formula; space group; theory; result
LiGaGeO4; R-3, No. 148; r²SCAN; "average Bader volume per Li atom 3.0 Å³; average Bader volume per Ga atom 8.9 Å³; average Bader volume per Ge atom 7.8 Å³; average Bader volume per O atom 16.3 Å³"
DyTl3; Pm-3m, No. 221; r²SCAN; "average Bader volume per Dy atom 19.2 Å³; average Bader volume per Tl atom 28.6 Å³"